First-principles data

Within DFT-r2SCAN, YbCuSb [P6₃/mmc, No. 194] is found to have an unsigned quadrupole coupling constant (QCC) of Sb of 96.1 MHz and a highest Sb NQR frequency of 28.8 MHz.